First-principles data

NaAlHf2O6 (sodium aluminum hafnium oxide) [R3] by evGW0@PBEsol → calculated bandgap 7.3 eV
ZrRhAl5 [P4/mmm] by PBEsol → K0 120 GPa
SbTe5 [P2/m], +3% biaxial strain in the (001) plane by r2SCAN → distance from antimony to the furthest atom in its first coordination sphere 3.162 Å, strain component in the direction normal to (001) -4.042 %
TaNbRu intermetallic [I4mm] by PBEsol+DMFT → largest screened d-shell local moment in the paramagnetic phase 0.142 μB, largest equal-time local magnetic moment of any d shell 1.724 μB, quasiparticle mass renormalisation 1.137
Pb3ZnSeTe3 [Cm] by r2SCAN (remark: without LO-TO splitting) → highest Γ-point phonon frequency 205 1/cm
CsKH2S2 [Pm], -2% biaxial strain in the (100) plane by r2SCAN → lowest ω_opt(Γ) (< 0 if imaginary) 18.17 1/cm, average high-frequency dielectric constant 2.713, direction-averaged n(0) 1.647
Zr2Ag3 [P4/nmm], +2% biaxial strain in the (100) plane, other dimensions held by r2SCAN (remark: without LO-TO splitting) → highest Γ-point phonon frequency 204 1/cm
Mg3ZnSTe3 [R3m], on the lattice of Cd3ZnSTe3 by r2SCAN → lowest ω_opt(Γ) (< 0 if imaginary) 34.97 1/cm